Simulation summary

According to r²SCAN, Cu2SnS3 [Cc] (+0.5% uniaxial strain along [001]) has a lowest Γ-point phonon frequency excluding acoustic modes (imaginary reported as negative) of 57.73 cm⁻¹.
According to r²SCAN, Ta3Se [Pm-3n, no. 223] has an average volume per atom of 17.2 Å³ per atom.
According to SevenNet-0 (machine-learned potential), In6Ni [P4/mmm, no. 123] has an average volume per atom of 24.1 Å³ per atom.
At the LDA level, Ba2CaTe3 [P-3m1] shows a harmonic mean of the directional hole effective masses of 0.325 m_e, an arithmetic mean of the Voigt and Reuss shear moduli of 21.37 GPa, a polycrystalline Young's modulus (Hill) of 54.37 GPa, a second-order elastic constant C11 of 65.81 GPa and a second-order elastic constant C12 of 21.88 GPa.
According to r2SCAN+SOC, AlPS2Se2 [P1, no. 1] has an electron effective mass of 0.77 m_e.
According to SCAN, Zr2PtS4Se2 [P3m1] has a calculated band gap Eg of 0.54 eV.
According to PBEsol+SOC, Fr2Mn2BrCl5 [Amm2] (remark: not the ground state) has a maximum atom-resolved spin moment of 4.420 μB and a maximum absolute m_orb over all atomic sites of 0.005 μB.
According to TM, Pb5S4Te [P3m1, no. 156] has a calculated band gap Eg of 0.85 eV.
According to GGA-PBEsol, MoGeC2 [P3m1] has an average volume per atom of 12.2 Å³ per atom.
According to HSE06+D3, CdSr2I6 [P-31m, no. 162] (4.5 GPa) has a calculated band gap Eg of 3.00 eV.
At the LDA level, IrRuSc2 [P4/mmm, no. 123] (remark: doubtful) shows a density of states within about 0.2 eV of the Fermi energy of 0.434 states/eV per atom and a mean Fermi velocity ⟨vF⟩ of 6.361 10⁵ m/s.
According to DD-RSH-CAM, KZrSbO5 [C2/c] has a calculated minimum vertical band gap of 5.497 eV.